Pd3NiCdO8 in R-3m, rhombohedral / r2SCAN+U / magnetization M 0.0 Bohr magnetons per atom